DFT results

Mg on Al's site in La3AlO6 in Cmc21 was studied in r2SCAN with HSE06 band edges, where its spectral width of the emission at T = 300 K (e⁻ capture, initial q = 0) equals 0.72 eV.
the cubic antiperovskite Ca$_3$AsN (210) surface (outermost layer half a plane of CaAs, subsurface Ca$_2$N, from the bulk band edges) was studied in r²SCAN, where its electron affinity (EA) equals 1.73 eV.
Within r2SCAN with HSE06 band edges, interstitial Cl in zinc-blende GaAs in F-43m is found to have a (-/+) transition level above the valence band of 0.95 eV and a (-/+) transition level below the conduction band of 0.41 eV.
Within r2SCAN with HSE06 band edges, N$_{\mathrm{Se}}$ in Cu$_2$CdSiSeS$_3$ in Cm (remark: further charges may be stable) is found to have a ZPL position for electron capture by a center of charge 0 of 1.53 eV, a Franck–Condon relaxation energy on electron trapping by the 0 charge state of 0.17 eV, a mean energy of the phonons coupled to electron capture by a center of charge 0 of 46 meV, a configuration-coordinate crossing-point barrier for electron capture by the 0 charge state of 2.70 eV, a photoluminescence peak energy for radiative recombination of a conduction-band electron with the defect in charge state 0 of 1.36 eV and a spectral width of the emission at T = 300 K (e⁻ capture, initial q = 0) of 0.25 eV.
As$_{\mathrm{Si}}$ in tetragonal SiS$_2$ was studied in HSE, where its (0/+) donor level above the valence band equals 2.03 eV, its (0/+) donor level below the conduction band equals 2.17 eV, its (-/0) acceptor level above the valence band equals 2.24 eV and its (-/0) acceptor level below the conduction band equals 1.96 eV.
Within HSE, the rock salt RbF (210) surface in Fm$\bar{3}$m (outermost layer RbF, subsurface RbF, from the bulk band edges) is found to have a valence band maximum below the vacuum level of 7.28 eV.
Within r²SCAN, the Ca$_3$SeS$_2$ (10$\bar{1}$1) surface in P$\bar{3}$m1 (outermost layer half a plane of Se, subsurface Ca) is found to have a calculated surface band gap of 2.30 eV.
The (100) surface of NdPS in Pnma (ending in P over NdS) was studied in r²SCAN, where its vacuum work function equals 3.66 eV.
Within HSE, the wurtz-stannite Cu$_2$HgSiSe$_4$ (010) surface (outermost layer 2 Se, subsurface 2 Cu, from the bulk band edges) is found to have a valence band maximum below the vacuum level of 5.52 eV.
Within r²SCAN, the (110) face of Heusler Cu2InSm (outermost layer Cu2InSm, subsurface Cu2InSm) is found to have a direction-averaged surface stress (tensile positive) of 1.9 N/m.
Migration of the Ti interstitial in SiC in F$\bar{4}$3m (3C, q = +4) was studied in r²SCAN, where its three-dimensional migration energy equals 3.50 eV.
Within r2SCAN+rVV10 with HSE06 band edges, F$_{\mathrm{S}}$ in Se$_2$S in C2 (at the allowed chemical potentials that minimize its formation energy) is found to have a ΔH$_f$ (E$_F$ = E$_{VBM}$ + E$_g$/2) of 1.03 eV.